{"compound": "LiIn2NbO6", "space_group": "R3", "method": "r²SCAN+rVV10", "density ρ [g/cc]": 5.98, "cohesive energy (E_coh) [eV/atom]": 5.38}
{"compound": "orthorhombic RbCu₂I₃", "space_group": "Cmcm, #63", "method": "r²SCAN+rVV10", "density ρ [g/cc]": 4.97, "signed distance to the hull of all other phases (positive above) [meV per atom]": 12, "cohesive energy (E_coh) [eV/atom]": 2.93}
{"compound": "orthorhombic K₆SbCl₃", "space_group": "Pmn2₁, #31", "method": "r²SCAN+rVV10", "density ρ [g/cc]": 2.06, "signed distance to the hull of all other phases (positive above) [meV per atom]": 85, "cohesive energy (E_coh) [eV/atom]": 2.74}
{"compound": "monoclinic Sn₃O₄", "space_group": "P2₁/c, #14", "method": "r²SCAN", "density ρ [g/cc]": 5.94, "signed distance to the hull of all other phases (positive above) [meV per atom]": 15, "cohesive energy (E_coh) [eV/atom]": 4.61}
{"compound": "ZrS3", "space_group": "P21/m", "method": "r²SCAN+rVV10", "density ρ [g/cc]": 3.72, "signed distance to the hull of all other phases (positive above) [meV per atom]": -92, "cohesive energy (E_coh) [eV/atom]": 5.24, "expt.": "density = 3.66 g/cm³ (monoclinic, 298 K)"}
{"compound": "tetragonal La₂MgNi₂", "space_group": "P4/mbm, #127", "method": "r²SCAN", "density ρ [g/cc]": 6.15, "signed distance to the hull of all other phases (positive above) [meV per atom]": -6, "cohesive energy (E_coh) [eV/atom]": 4.02, "electronic DOS g(EF) [per eV per atom]": 0.71}
{"compound": "orthorhombic LaTi₃SnSb₃", "space_group": "Fmmm, #69", "method": "r²SCAN", "density ρ [g/cc]": 6.87, "signed distance to the hull of all other phases (positive above) [meV per atom]": 24, "cohesive energy (E_coh) [eV/atom]": 4.35, "electronic DOS g(EF) [per eV per atom]": 0.54}
{"compound": "rhombohedral RbNa₃Li₂Sb₂", "space_group": "R-3m, #166", "method": "r²SCAN+rVV10", "density ρ [g/cc]": 3.18, "cohesive energy (E_coh) [eV/atom]": 2.20}